Simulation summary

Cu4Zn5Si [C2/m] was studied in DFT-r2SCAN, where its average Cu Bader charge equals -0.20 e, its average Zn Bader charge equals 0.16 e and its average Si Bader charge equals 0.02 e.

Ti2Co3Ni3 [Pmmm] was studied in DFT-r2SCAN, where its average Ti Bader charge equals 1.42 e, its average Co Bader charge equals -0.39 e and its average Ni Bader charge equals -0.56 e.

Within r2SCAN+rVV10, RbAlTe2 [I4/mcm] is found to have an average Rb Bader charge of 0.78 e, an average Al Bader charge of 1.99 e and an average Te Bader charge of -1.38 e.

V4W5 [C2/m] was studied in DFT-r2SCAN, where its average V Bader charge equals 0.73 e and its average W Bader charge equals -0.58 e.

Within DFT-r2SCAN, Y2Pd6P3 [P-62m] is found to have an average Y Bader charge of 1.84 e, an average Pd Bader charge of -0.37 e and an average P Bader charge of -0.48 e.

Within r2SCAN+rVV10, VN3S2Br2 [P-1] is found to have an average V Bader charge of 1.89 e, an average N Bader charge of -1.39 e, an average S Bader charge of 1.65 e and an average Br Bader charge of -0.51 e.

SrIrGa [P-6m2] was studied in DFT-r2SCAN, where its average Sr Bader charge equals 1.40 e, its average Ir Bader charge equals -1.51 e and its average Ga Bader charge equals 0.12 e.

Within DFT-r2SCAN, LaCe2Ge [P2_1/m] is found to have an average La Bader charge of 1.25 e, an average Ce Bader charge of 0.25 e and an average Ge Bader charge of -1.74 e.

Within r2SCAN+U, FeTi2O2(PO4)2 [P21/c] is found to have an average Fe Bader charge of 1.55 e, an average Ti Bader charge of 2.42 e, an average P Bader charge of 3.91 e and an average O Bader charge of -1.42 e.

Within DFT-r2SCAN, Tl2Cr2TeS6 [C2/m] is found to have an average Tl Bader charge of 0.64 e, an average Cr Bader charge of 1.41 e, an average Te Bader charge of 1.30 e and an average S Bader charge of -0.90 e.

Within DFT-r2SCAN, NbV6Mo5 [Cmmm] is found to have an average Nb Bader charge of 0.11 e, an average V Bader charge of 0.57 e and an average Mo Bader charge of -0.70 e.

Ir3InB [Pm-3m] was studied in DFT-r2SCAN, where its average Ir Bader charge equals -0.40 e, its average In Bader charge equals 1.11 e and its average B Bader charge equals 0.09 e.